Simulation summary

Calculations on CoCp(CO)2 adsorbed on hydroxylated monoclinic HfO2(-111), with 2.3 terminal OH and 2.3 bridging OH per nm² (molecularly adsorbed at 0.76 per nm²) with r2SCAN+rVV10 (remark: not checked against measurements; a bond of the surface opens) yield an adsorption energy E_ads (negative = exothermic) of -1.10 eV. With rev-vdW-DF2//r2SCAN+rVV10, we obtain for OH adsorbed on α-quartz SiO2(0001) with 9.7 geminal silanols per nm² (coverage 0.70 per nm², intact) (remark: the same calculation in r2SCAN+rVV10 missed its lab check) an adsorption energy E_ads (negative = exothermic) of -0.40 eV.